Calculated properties

The point defect V_P^0 (site 3 of 3) in monoclinic ordered Ta0.25Nb0.75P [C2] (32-atom cell, μi = μi(pure element)) was studied in DFT-LDA (remark: doubtful: it includes the strain energy of another functional's geometry), where its defect formation energy equals 4.90 eV.
Within r2SCAN+D3(BJ), a sheet of SnGeBi4Te8 [Cm] (1 layer) is found to have a cleaving energy of 0.33 J/m2.